DFT results

When In₂(CN₂)₃ (P312) is calculated with DFT-r2SCAN, the density is 3.76 g/cm³, the energy above competing phases is 23 meV/atom and the cohesive energy is 5.15 eV/atom.